Computed values

Formula	Space group	System	Functional	Median free path (heat carriers) [nm]	Median speed (heat carriers) [km/s]	Median lifetime (heat carriers) [ps]
Ti5Si3	P63/mcm	at 600 K	r2SCAN	22	4.0	5.5